Q: What does DFT (PBEsol) give for Sn substituting for Ga (site 2 of 3) in Ba2Pt3PdGa4 [C222] (1 in 12)?
A: The near-Fermi-level density of states (DOS, window half-width ≈ 0.4 eV) is 0.521 states/eV per atom.